Calculated properties

formula, space group, case, functional, remark, result
c-In2O3, -, "Mn(In) defect, In site surrounded by 6 O atoms averaging 2.18 Å away, m_tot(q = +1) = 3 μB, m_tot(q = 0) = 4 μB, q = 0 not in its ground-state configuration", DD-r2SCAN, "such barriers missed their lab check, and real ones can be far lower", "classical electron-capture energy barrier from the crossing of the configuration-coordinate curves, initial charge +1 0.00 eV; Eb (Marcus), electron capture, q = +1 0.00 eV"
α-quartz GeO2, P3121, "vacancy of Ge, net spin 0 μB at charge 0 and 1 μB at charge -1, in a metastable form at charge -1", HISS, "one charge is never the lowest (negative U); such barriers missed their lab check, and real ones can be far lower", "classical electron-capture energy barrier from the crossing of the configuration-coordinate curves, initial charge 0 0.18 eV"
wurtzite GaN, P6_3mc, "nearest-neighbor O(N)–H(i) pair, spin-polarized, total moment 0 μB at charge state +2 and 1 μB at charge state +1, not the lowest-energy structure but a metastable one at charge state +2", r2SCAN meta-GGA, "one charge is never the lowest (negative U); the pair isn't bound at some charges; such barriers missed their lab check, and real ones can be far lower", classical barrier for hole capture at charge state +1 (configuration-coordinate diagram) 0.55 eV
monoclinic HfO2, P21/c, "Y on Hf's site next to a vacancy of O, on the O site with 3 Hf neighbours at a mean 2.08 Å, net spin 0 μB at charge +1 and 1 μB at charge 0, in a metastable form at charge 0", DD-r2SCAN, "such barriers missed their lab check, and real ones can be far lower", "classical electron-capture energy barrier from the crossing of the configuration-coordinate curves, initial charge +1 0.18 eV; Eb (Marcus), electron capture, q = +1 0.15 eV"